{"compound": "tetragonal dititanium nitride", "space_group": "P42/mnm", "system": "iridium replacing nitrogen", "method": "DFT-r2SCAN", "atomic magnetic moment of iridium [μ_B]": 0, "relaxation volume [Å³]": 21.6, "d_min(Ir-Ti) [Å]": 2.29}